{"formula": "ThCdNAs", "sg": "R3̄m", "xc": "revPBE0+SOC", "calculated band-gap energy [eV]": 1.58}
{"formula": "A15 Nb3Pt", "sg": "Pm-3n", "xc": "LAK", "calculated band-gap energy [eV]": 0.00, "expt.": "band gap 0 eV (A15, a metal, no gap)"}
{"formula": "ZnCdGa4O8", "sg": "F-43m", "xc": "DFT (PBEsol)", "calculated band-gap energy [eV]": 1.98}
{"formula": "AgZn₂InSe₄", "sg": "I4̄2m", "case": "-4.5% biaxial strain in (001), no Poisson relaxation", "xc": "SCAN0", "calculated band-gap energy [eV]": 2.63}
{"formula": "Nb₃TiRh₂", "sg": "P4mm", "case": "constrained to the Hf₃TiRh₂ lattice", "xc": "DFT (LDA)", "calculated band-gap energy [eV]": 0.00}
{"formula": "BeZn₃S₄", "sg": "R3m", "case": "uniaxial strain ∥ [11̄00]: +0.8%", "xc": "DFT (r2SCAN)", "calculated band-gap energy [eV]": 3.14}
{"formula": "HgZn₂CdTe₄", "sg": "Pm", "xc": "TASK", "calculated band-gap energy [eV]": 1.39}
{"formula": "MgHfN₂", "sg": "I4̄2d", "xc": "DD-RSH-CAM", "calculated band-gap energy [eV]": 4.24}